## Al2 La1 [#227], N at an interstitial site
r2SCAN results
remark: not checked against measurements
formation energy above that of the most favorable N site, at the Al-rich extreme where the formation energy of a native defect falls to zero: 0.00 eV
formation energy above that of the most favorable N site, at the La-rich extreme where the formation energy of a native defect falls to zero: 0.00 eV
E_f − E_f,min for N sites at mid-range chemical potentials: 0.00 eV